| Compound | Symmetry | System | Theory | Average Ti 2p3/2 screening shift [eV] |
|---|---|---|---|---|
| Ti2CuIn | #139 | element: Ti | r2SCAN | -0.11 |